Calculated properties

## orthorhombic MoW (Cmmm), at 6 GPa
DFT (PBE) results
remark: doubtful: it includes the strain energy of another functional's geometry
ΔH relative to the CuPt structure type: -418.7 meV atom⁻¹